DFT results

- W2MoSiGe5 (space group C2, no. 5): GGA-PBE ΔE_mix vs. C222 W2MoSi6 and C222 W2MoGe6 18.24 meV per atom
- W2MoSi5Ge (space group P1): HSEsol (remark: doubtful: it includes the strain energy of another functional's geometry) ΔE_mix vs. C222 W2MoSi6 and C222 W2MoGe6 15.17 meV per atom